zincblende GaP (#216), Cd–N complex (CdGa–NP), -1 charge state, C_3v configuration; r²SCAN; mean distance from N to 3 Ga neighbours (for the defect's N, 64-site cell, one k-point): 1.994 Å; net spin moment: 0 μB